| compound | system | method | remark | Si 2p3/2 binding energy (referenced to the vacuum level of the adsorbate-free surface, calibrated to one measured line) [eV] | EB(Si 2p3/2) − EB(substrate Si 2p3/2) [eV] |
|---|---|---|---|---|---|
| dried amorphous SiO2, with strained, exposed Si and 1.4 free OH per nm² | surface Si atom (bonded to 3 O, and to C of the adsorbate; 1.2 Å below the adsorbate-free surface's top heavy atom) beside reacted 3-hexyne (inserted into a surface Si-O bond), coverage 0.69 per nm² | HSE06 ΔSCF on r2SCAN+rVV10 geometries | its lab check passed, but had no case like this; one small patch, and a learned potential made the glass; the surface is metastable, as it has a lower form; other products may be lower | 108.14 | -0.71 |